Simulation summary

Crystal	Symmetry	Case	Functional	Result
(110) tetragonal LaRhGe surface	I4$_1$md, no. 109	6.1 Å film	SevenNet-l3i5 (machine-learned potential)	surface energy per unit area 0.70 J m-2
triclinic TaTe$_4$I	P$\bar{1}$, no. 2	2D slab, 2 layers	HSE06+D3	mean nearest-neighbour distance 2.871 Å; thickness excluding van der Waals radii 11.37 Å; mean interlayer spacing ⟨d⟩ 6.902 Å